Relaxed structures from a DFT study of Ni(CH2CHCH2)2 adsorbed on Ni-terminated δ-Ni2Si(100) (axes b < a < c) precovered with 2.9 CH2CHCH2 per nm²

They can include metastable forms and reference structures, such as a clean host or a free molecule. Learned potentials proposed many of the starting structures, and made any amorphous part.

A slab (C15H25Ni49Si24), relaxed in rev-vdW-DF2 with the first 32 atoms held:
113
Lattice="10.2355 0 0 -0.551 10.2207 0 0 0 25" pbc="T T F"
Ni 0.311 1.679 6
Ni 7.85 4.234 6
Ni 5.154 6.789 6
Ni 2.457 9.344 6
Ni 4.737 0.949 6.646
Ni 2.041 3.504 6.646
Ni 9.58 6.059 6.646
Ni 6.883 8.614 6.646
Si 9.008 0.055 6.872
Si 6.311 2.61 6.872
Si 3.615 5.165 6.872
Si 0.918 7.72 6.872
Si 2.542 1.332 7.232
Si -0.155 3.887 7.232
Si 7.384 6.443 7.232
Si 4.687 8.998 7.232
Ni 8.507 2.226 7.459
Ni 5.81 4.782 7.459
Ni 3.114 7.337 7.459
Ni 0.417 9.892 7.459
Ni 6.777 0.401 8.104
Ni 4.081 2.956 8.104
Ni 1.384 5.511 8.104
Ni 8.923 8.067 8.104
Ni 0.762 2.154 8.508
Ni 8.3 4.709 8.508
Ni 5.604 7.264 8.508
Ni 2.907 9.819 8.508
Ni 9.268 0.329 9.154
Ni 6.571 2.884 9.154
Ni 3.874 5.439 9.154
Ni 1.178 7.994 9.154
Si 4.982 1.217 9.237
Si 7.137 8.888 9.286
Si 2.282 3.787 9.381
Si 9.85 6.314 9.364
Si 3.355 7.596 9.73
Si 8.766 2.493 9.774
Si 6.045 5.028 9.774
Si 0.657 10.13 9.758
Ni 2.758 1.584 9.893
Ni 7.634 6.71 9.886
Ni 4.919 9.25 9.883
Ni 0.093 4.145 10.033
Ni 7.19 0.849 10.508
Ni 4.47 3.373 10.554
Ni 1.89 5.994 10.644
Ni 9.361 8.531 10.601
Ni 7.922 4.332 11.035
Ni 5.138 6.833 11.029
Ni 0.366 1.625 11.073
Ni 2.425 9.271 11.114
Ni 4.674 0.907 11.423
Ni 6.824 8.637 11.507
Ni 1.971 3.463 11.634
Ni 9.588 6.07 11.611
Si 6.278 2.582 11.948
Si 8.928 0.037 12.023
Si 3.561 5.041 12.066
Si 0.915 7.653 12.054
Si 2.51 1.275 12.191
Ni 8.504 2.253 12.172
Ni 5.788 4.773 12.187
Si 7.343 6.479 12.178
Si 4.639 8.99 12.179
Si -0.17 3.954 12.518
Ni 0.369 9.804 12.537
Ni 3.178 7.29 12.62
Ni 6.632 0.467 12.874
Ni 4.146 2.821 12.955
Ni 8.772 8.102 12.969
Ni 1.424 5.538 13.097
H 9.19 1.346 14.362
H 8.156 5.533 14.4
C 3.865 7.867 14.483
C 0.244 9.254 14.52
H 1.337 2.141 14.613
H 7.113 4.025 14.564
H 4.26 5.766 14.551
C 3.458 6.512 14.588
H 4.936 8.062 14.59
C 6.013 0.993 14.709
H 1.289 9.015 14.747
H 3.837 0.875 14.789
C 4.674 1.584 14.761
C 9.551 8.179 14.819
H 0.491 0.008 14.902
C 2.145 6.019 14.931
H -0.266 7.18 14.947
C 8.16 8.332 14.93
H 3.215 8.659 14.867
C 4.376 2.937 14.971
C 7.902 4.645 14.988
H 7.72 9.327 15.024
H 6.793 1.686 15.059
H 6.058 0.034 15.25
C 9.507 1.862 15.269
H 3.371 3.21 15.295
H 5.172 3.63 15.257
Ni 9.753 3.892 15.322
H 7.553 7.506 15.308
C 0.619 2.263 15.432
H 1.487 6.756 15.403
H 2.151 5.065 15.46
H 8.884 1.689 16.153
C 8.215 4.602 16.365
H 9.642 6.248 16.413
C 0.926 3.045 16.565
H 1.917 3.477 16.702
C 9.357 5.286 16.834
H 7.729 3.855 17.003
H 0.371 2.881 17.492
H 9.709 5.109 17.851

A slab (C9H15Ni48Si24), relaxed in rev-vdW-DF2 with the first 32 atoms held:
96
Lattice="10.2355 0 0 -0.551 10.2207 0 0 0 27.5" pbc="T T F"
Ni 0.311 1.679 6
Ni 7.85 4.234 6
Ni 5.154 6.789 6
Ni 2.457 9.344 6
Ni 4.737 0.949 6.646
Ni 2.041 3.504 6.646
Ni 9.58 6.059 6.646
Ni 6.883 8.614 6.646
Si 9.008 0.055 6.872
Si 6.311 2.61 6.872
Si 3.615 5.165 6.872
Si 0.918 7.72 6.872
Si 2.542 1.332 7.232
Si -0.155 3.887 7.232
Si 7.384 6.443 7.232
Si 4.687 8.998 7.232
Ni 8.507 2.226 7.459
Ni 5.81 4.782 7.459
Ni 3.114 7.337 7.459
Ni 0.417 9.892 7.459
Ni 6.777 0.401 8.104
Ni 4.081 2.956 8.104
Ni 1.384 5.511 8.104
Ni 8.923 8.067 8.104
Ni 0.762 2.154 8.508
Ni 8.3 4.709 8.508
Ni 5.604 7.264 8.508
Ni 2.907 9.819 8.508
Ni 9.268 0.329 9.154
Ni 6.571 2.884 9.154
Ni 3.874 5.439 9.154
Ni 1.178 7.994 9.154
Si 4.991 1.216 9.319
Si 2.296 3.776 9.336
Si 9.838 6.324 9.324
Si 7.132 8.883 9.31
Si 6.062 5.037 9.741
Si 0.663 10.158 9.734
Si 8.754 2.483 9.758
Si 3.346 7.58 9.798
Ni 2.795 1.598 9.925
Ni 7.634 6.71 9.912
Ni 4.907 9.231 9.938
Ni 0.087 4.136 9.956
Ni 7.173 0.817 10.475
Ni 4.524 3.472 10.621
Ni 1.802 5.945 10.57
Ni 9.399 8.542 10.614
Ni 7.866 4.302 11.044
Ni 0.384 1.678 11.05
Ni 5.221 6.745 11.074
Ni 2.412 9.412 11.07
Ni 6.871 8.579 11.541
Ni 4.696 0.936 11.55
Ni 2.019 3.511 11.582
Ni 9.584 6.033 11.561
Si 8.969 0.002 12.022
Si 6.258 2.563 12.006
Ni 8.461 2.176 12.095
Si 3.573 5.131 12.117
Si 0.887 7.69 12.06
Si 7.408 6.426 12.232
Ni 3.131 7.355 12.21
Si 2.523 1.361 12.261
Si -0.176 3.836 12.328
Si 4.686 8.998 12.272
Ni 5.83 4.754 12.535
Ni 0.392 9.887 12.552
Ni 6.768 0.394 12.805
Ni 4.088 2.935 13.005
Ni 1.405 5.595 12.971
Ni 8.885 8.067 12.997
C 9.967 3.696 14.291
C 6.065 4.436 14.523
H 0.43 2.9 14.588
C 0.214 5.058 14.649
C 0.098 9.892 14.56
H 8.957 3.477 14.664
H 6.892 3.732 14.673
H 9.683 5.832 14.72
H -0.006 0.528 14.769
C 4.742 3.933 14.815
C 9.766 8.587 14.845
H 6.271 5.438 14.918
H 1.123 10.032 14.926
C 4.347 2.589 14.987
H 4.005 4.712 15.021
C 1.526 5.34 15.013
C 8.398 8.275 14.969
H 7.657 9.076 15.047
H 5.103 1.807 15.102
H 0.256 7.799 15.069
H 2.188 4.502 15.23
H 8.108 7.327 15.427
H 3.387 2.384 15.467
H 1.795 6.299 15.463
